Calculated properties

| Formula | Space group | Theory | Shear modulus (VRH average) [GPa] | E_VRH [GPa] | Enthalpy of mixing ΔH_mix from the Cm end members TaNbAs4 and TaNbP4 [meV per atom] | Poisson's ratio (Hill) | Longitudinal acoustic velocity (polycrystalline average) [km s⁻¹] | Transverse acoustic velocity vT in polycrystalline form [km s⁻¹] |
|---|---|---|---|---|---|---|---|---|
| ordered Ta0.5Nb0.5As0.25P1.75 | P1 | r²SCAN | 114.2 | 277.4 | 8.272 | 0.215 | 6.638 | 4.001 |